Within HSE06, AlBiO$_{6}$Zn$_{2}$ (R3, rhombohedral) is found to have a calculated band gap of 2.49 eV. As measured, O4SiZn2 (willemite, R-3) at ambient pressure has a band gap of 5.4 eV. O$_{4}$SiZn$_{2}$ (I$\bar{4}$2d, tetragonal) (at 6 GPa) was studied in r2SCAN+D3(BJ)-ATM, where its calculated band gap equals 3.65 eV. Within PBEsol, HfAuAl (P63/mmc) (on the lattice of NbAuAl) is found to have a calculated band gap of 0.00 eV. SSc$_{4}$ (R$\bar{3}$m, rhombohedral) (at 0.5 GPa) was studied in HSE06, where its calculated band gap equals 0.00 eV.